- BaTiPN [P4/nmm]: MACE-MPA-0 (machine-learned potential) excess enthalpy over a mechanical mixture of P4/nmm BaTiN2 and P4/nmm BaTiP2 117.7 meV per atom
- monoclinic Fe2PdNi6(001) surface [C2/m, no. 12], 14.3 Å thick film: GGA-PBEsol mean nearest-neighbor separation 2.421 Å, slab thickness between the outermost nuclei 13.28 Å, shortest interatomic distance d_min 2.352 Å
- rhombohedral In3Se(10-10) surface [R-3m, no. 166], 3.4 Å thick film: HISS (remark: doubtful) electron work function 4.47 eV
- B-Ta2O5(001) surface, 10.7 Å thick film: HSE calculated band gap 4.41 eV; vs measured: bulk Ta2O5 (orthorhombic): band gap = 4.1 eV